Q: What does harmonic transition-state theory on r2SCAN+rVV10//rev-vdW-DF2 give for cyclo[C(CH₂CH₃)(O)CHCHCHCH]* + O* → cyclo[C(CH₂CH₃)(O)CHCCHCH]* + OH* on Rh(211) (remark: the same calculation in rev-vdW-DF2 missed its lab check on barriers; a lower minimum lies just before the saddle; the slab's lower magnetic state isn't used)?
A: The log10(kf/s⁻¹) at 200 °C, per site at unit coverages is 5.0, the log10(kf/s⁻¹) at 300 °C, per site at unit coverages is 6.4 and the log10(kf/s⁻¹) at 400 °C, per site at unit coverages is 7.3.